| crystal | system | method | remark | harmonic wavenumber [1/cm] |
|---|---|---|---|---|
| H-terminated Si(110) (apart from the reaction site) | gain peak (mostly the Si-H stretch of SiH bonded to Si) in the infrared difference spectrum (after less before, reacting groups only, field normal to the surface, 20 cm-1 line width) of the step SiH2CH3* → SiH* + CH4(g) (at two bonded surface atoms (Si-SiH2CH3 and Si-H)), cell area 1.3 nm² | r2SCAN+rVV10 | the product may have lower forms | 2021 |